DFT results

Q: What does r2SCAN+rVV10 give for CsTlSb [P-1]?
A: The Tl-6s N(EF) per eV per Tl atom is 0.001, the Tl-6p N(EF) per eV per Tl atom is 0.020, the Sb-5s N(EF) per eV per Sb atom is 0.001 and the Sb-5p N(EF) per eV per Sb atom is 0.040.